1. ZnHfO3 (R3c): DFT (r2SCAN) heat of formation -2.96 eV/atom
2. Ge3Sn3N8 (Pm): DFT (PBE) volume per atom 14.6 Å3/atom
3. CaCuP (P63/mmc), biaxially strained by +0.5% in the (0001) plane: DFT (PBEsol) density of states within about 0.2 eV of the Fermi energy 0.154 states/eV per atom, total energy per atom referenced to zero strain 0.497 meV per atom
4. TiNb2CN2 (P3m1), -2.4% strain applied along the [11-20] axis: SevenNet-l3i5 (machine-learned potential) volume per atom 10.6 Å3/atom
5. La3Co2 (R-3): DFT (LDA) density of states within about 0.4 eV of the Fermi energy 1.104 states/eV per atom
6. Mn6AlGaC2 (Fm-3m), moments aligned ferromagnetically: DFT (r2SCAN) magnetic moment per atom 1.67 μ_B/atom
7. B20 NiSi: PW91 density of states within about 0.2 eV of the Fermi energy 0.331 states/eV per atom
8. Hf2Ti3N5 (C2/m): PET-OMat-S (machine-learned potential) volume per atom 10.6 Å3/atom